- copper aluminum ditelluride [R3m]: r2SCAN volume per atom 28 Å3/atom
- Pb2Ag2Bi2Se3S3 [Pm]: r2SCAN volume per atom 26 Å3/atom
- Co5Al4 [I4/mmm], -4.5% equibiaxial strain in (001): MACE-MPA-0 (machine-learned potential) strain energy Es 35.59 meV atom⁻¹, average in-plane normal stress (+ tensile, − compressive) -11.43 GPa
- As2S2Se [R3m], +1% biaxial strain in the (0001) plane, other dimensions held: DD-RSH-CAM calculated Eg^dir 1.085 eV
- SrAg2GeS2Se2 [P1], biaxially strained by -3% in the (010) plane, cell otherwise fixed: B3LYP calculated Eg^dir 1.490 eV
- HfFeAl5 [P4/mmm], -1.2% biaxial strain in the (110) plane: r2SCAN relative change in the (110) interplanar spacing 0.835 %
- ordered In0.25Al0.75P [Amm2], biaxially strained by +2% in the (100) plane, cell otherwise fixed: PBEsol lowest zone-center optical phonon frequency (negative if imaginary) 68.79 cm^-1, mean electronic dielectric constant ε∞ 9.053, direction-averaged n(0) 3.009
- AuAl [P21/m], +1.5% uniaxial strain along [001], other dimensions held: PBEsol density of states within about 0.2 eV of the Fermi energy 0.238 states/eV per atom, strain energy Es 2.444 meV atom⁻¹, uniaxial stress σ (positive in tension) 2.975 GPa
- Zr3Te2 [I4/mmm], -1.5% equibiaxial strain in (001): rev-vdW-DF2 volume per atom 25 Å3/atom
- TiWS3Se [P3m1]: HSE06+D3(BJ) volume per atom 18 Å3/atom
- CsAgBr2 [P4/nmm]: optB88-vdW orientationally averaged effective hole mass (harmonic average) 1.051 m_0
- Sc2TiGe [Cmcm], on the lattice of TiNb2Ge: r2SCAN bulk modulus K 144 GPa
- C18H10Cl2N2O4 [P21/c]: rVV10 (remark: doubtful: the cell isn't fully relaxed; without LO-TO splitting) ω_max(Γ) 3141 cm^-1
- LiLa2FeO6 [R-3], uniaxial ε_[0001] = +1.5%, ε⊥ = 0: PBEsol (remark: not the ground state) CBM effective mass 1.13 m_0
- cerium oxytelluride [I4/mmm]: HSE06 total magnetic moment per atom 0.4 Bohr magnetons per atom
- Ag2Sn3GeAs6 [P1]: PBEsol formation energy from the elements 0.0 eV atom⁻¹
- orthorhombic I [Cmce]: HSE06+D3(BJ) calculated energy gap 1.5 eV [experiment: band gap = 1.3 eV]
- Li2CdSTe [P3m1]: PBEsol stiffness matrix element C33 53.21 GPa, stiffness matrix element C44 14.55 GPa, Poisson's ratio (Voigt–Reuss–Hill average) 0.312, isotropic aggregate VP 3.482 km s⁻¹, S-wave velocity of the polycrystalline material 1.819 km s⁻¹, θD from the mean sound velocity 217.3 K
- C14H12N2S4 [P-1], at 8 gigapascals: HISS calculated energy gap 1.4 eV
- ordered Sn0.75Ge0.25 [I-42d]: r²SCAN+rVV10 density of states within about 0.2 eV of the Fermi energy 0.481 states/eV per atom
- Cs2SrSe2O8 [R-3m]: HSE06+BSE binding energy of the lowest zero-momentum exciton 1.883 eV, n_BSE(589 nm) 1.745
- CaTiPb2O6 [F-43m]: HSE06 (remark: doubtful) orientationally averaged effective hole mass (harmonic average) 1.312 m_0
- Ni3Fe [I4/mmm], same cell size and shape as Ni3Sn: PET-OMat-S (machine-learned potential) stiffness matrix element C44 81.53 GPa, Poisson's ratio (Voigt–Reuss–Hill average) 0.250, isotropic aggregate VP 4.649 km s⁻¹, S-wave velocity of the polycrystalline material 2.683 km s⁻¹, θD from the mean sound velocity 378.0 K [experiment: unstrained Ni3Fe (phase not stated): Debye temperature = 400 K (calorimetric, approximate value, specific heat)]
- GaSiP [R3m]: r2SCAN a-axis length 3.842 Å, cell parameter along the c axis 28.46 Å, mass per unit volume 3.526 g/cm3, mean distance to the closest neighbouring atom 2.327 Å
- PdSn4 [Ccce], +2% equibiaxial strain in (001): LDA (remark: doubtful) density of states within about 0.2 eV of the Fermi energy 0.389 states/eV per atom
- W3Pb [Pm-3n]: LDA density of states within about 0.2 eV of the Fermi energy 0.543 states/eV per atom
- TiZr3Rh4 [Pmmm]: PBEsol volume per atom 17 Å3/atom
- Ti6Cd2C [Fm-3m]: BEEF-vdW density of states within about 0.2 eV of the Fermi energy 1.347 states/eV per atom, spin polarisation in the vicinity of the Fermi level 22.84 %, largest local magnetic moment (spin contribution) 0.222 μB
- Rh5Pt [P4/mmm]: SevenNet-0 (machine-learned potential) volume per atom 14 Å3/atom
- Pd6IrPt [P4/mmm]: TM density of states within about 0.2 eV of the Fermi energy 1.685 states/eV per atom
- Ca4HgPb2 [R-3m]: r2SCAN mass per unit volume 5.736 g/cm3, mean distance to the closest neighbouring atom 3.286 Å, a-axis length 5.415 Å, cell parameter along the c axis 26.52 Å, mean radius of the first coordination shell around the calcium site 3.312 Å
- Mn3P [I-4], +1.6% uniaxial strain along [001], other dimensions held: PBEsol (remark: doubtful) mean distance to the closest neighbouring atom 2.248 Å, minimum first-shell coordination distance d_min of Mn 2.221 Å, first-shell Mn bond distance (max.) 2.811 Å